Computed values

compound  case  method  remark  y_i at T_sat(1 Torr)
gaseous Ti2(thd)2(OiPr)6 in the saturated vapor over solid Ti2(thd)2(OiPr)6  molecular crystal, space group P-1, 1 formula unit per primitive cell, hypothetical, built from the Hf analogue's crystal structure with Hf swapped out, one ordered configuration of a disordered crystal  r2SCAN-D4//rev-vdW-DF2  the same calculation in rev-vdW-DF2 missed its lab check on differences between like compounds; melting and decomposition are ignored; this method overstates metal-organics' vapor pressures, on average over tenfold; a very soft mode may overstate the entropy and pressure  0.00019
gaseous AlC5H15N2 in the saturated vapor over solid Al2(NMe2)4(Me)2  P21/c molecular crystal, 4 f.u. per primitive unit cell, hypothetical packing using the Ga analogue as template, disorder reduced to one ordered configuration  r2SCAN-D4//rev-vdW-DF2  the same calculation in rev-vdW-DF2 missed its lab check on differences between like compounds; melting and decomposition are ignored; this method overstates metal-organics' vapor pressures, on average over tenfold  1.6e-09
gaseous GaC7H16N in the saturated vapor over solid Ga2(C5H10N)2(Me)4 (C5H10N has SMILES [NH-]C1CCCC1)  molecular crystal, space group P21, hypothetical packing copied from the Al analogue  r2SCAN+rVV10//rev-vdW-DF2  the same calculation in rev-vdW-DF2 missed its lab check on differences between like compounds; melting and decomposition are ignored  6.7e-06
gaseous GaC8ClH19N in the saturated vapor over solid Ga2(NEt2)2(tBu)2Cl2  molecular solid, P-1, 1 f.u. per primitive cell  r2SCAN-D4//rev-vdW-DF2  the same calculation in rev-vdW-DF2 missed its lab check on differences between like compounds; melting and decomposition are ignored; this method overstates metal-organics' vapor pressures, on average over tenfold; a very soft mode may overstate the entropy and pressure  9.7e-05
gaseous Ga2(C6H14NO)2(Me)4 in the saturated vapor over solid Ga2(C6H14NO)2(Me)4 (C6H14NO has SMILES CC(C)N([O-])C(C)C)  molecular crystal, space group P-1, 1 formula unit per primitive cell, hypothetical packing copied from the Al analogue  r2SCAN-D4//rev-vdW-DF2  the same calculation in rev-vdW-DF2 missed its lab check on differences between like compounds; melting and decomposition are ignored; this method overstates metal-organics' vapor pressures, on average over tenfold  1
gaseous Ba2(C9H19N4)4 in the saturated vapor over solid Ba2(C9H19N4)4 (C9H19N4 has SMILES CC(=CC(C)=NN(C)C)[N-]N(C)C)  molecular solid, P-1, 1 f.u. per primitive cell  PBE0-D4//rev-vdW-DF2  the same calculation in rev-vdW-DF2 missed its lab check on differences between like compounds; melting and decomposition are ignored; this method overstates metal-organics' vapor pressures, on average over tenfold; a very soft mode may overstate the entropy and pressure  9e-05
gaseous ZrC20H40O5 in the saturated vapor over solid Zr2(thd)2(OiPr)6  molecular crystal, space group P-1, 1 formula unit per primitive cell, idealized ordered version of a disordered crystal  PBE0-D4//rev-vdW-DF2  the same calculation in rev-vdW-DF2 missed its lab check on differences between like compounds; melting and decomposition are ignored; this method overstates metal-organics' vapor pressures, on average over tenfold; a very soft mode may overstate the entropy and pressure  0.63
gaseous MgC11H21NO3 in the saturated vapor over solid Mg2(dmamp)2(acac)2  molecular crystal, space group P-1, 1 formula unit per primitive cell  r2SCAN+rVV10//rev-vdW-DF2  the same calculation in rev-vdW-DF2 missed its lab check on differences between like compounds; melting and decomposition are ignored  1.1e-07